| compound | functional | remark | log10 k_des (s⁻¹) at 200 °C | log10 k_des (s⁻¹) at 300 °C | log10 k_des (s⁻¹) at 400 °C |
|---|---|---|---|---|---|
| adsorbed CH3CH(CH3)NCH2 on Al/Co-terminated CoAl(110) | detailed balance with unit sticking on optB88-vdW//rev-vdW-DF2 | the same calculation in rev-vdW-DF2 missed its lab check on binding energies | -2.8 | 0.9 | 3.5 |